Calculated properties

Task: estimate the DD-RSH-CAM result for the Bi(Te) defect in cubic ordered Mg0.75Cd0.25Te [P-43m, #215] (atomically ordered alloy) (remark: spin-orbit coupling matters here, and is left out; a charge may not be stable; this method missed its lab check).
Answer: double donor level (2+/1+) above Ev 0.66 eV, double donor level (2+/1+) below Ec 2.70 eV, donor level (1+/0) above Ev 0.84 eV and donor level (1+/0) below Ec 2.51 eV

Q: What does DD-r2SCAN give for the B(C)–Mg(Si) pair in 4H-SiC (most stable geometry for each charge state) (remark: the pair may not be bound; not checked against measurements)?
A: The triple acceptor level (2−/3−) above Ev is 3.25 eV, the ∂(ε(-2/-3) − E_VBM)/∂P is 5 meV/GPa and the pressure coefficient of the (-2/-3) transition level relative to the conduction band, as depth below the CBM is -2 meV/GPa.

Q: What does r2SCAN+rVV10 with HSE06 band edges give for the Ta(i) defect in rock salt PbSe (remark: a lower state may be missing; spin-orbit coupling matters here, and is left out; less sure for a partly filled d or f shell; an unsure finite-size correction; this method missed its lab check)?
A: The transition level (5+/4+) above Ev is 0.69 eV and the transition level (5+/4+) below Ec is 0.03 eV.

Q: What does RPBE//rev-vdW-DF2 give for CH3CHI adsorbed on Ru(0001) precovered with 9.8 O per nm² (1.02 nm² cell) (remark: the same calculation in rev-vdW-DF2 missed its lab check on clean surfaces)?
A: The E_form (ref. CH4(g), HI(g), H2(g)) is 2.45 eV and the change in E_ads with respect to the pristine surface (positive = less strongly bound) is -0.88 eV.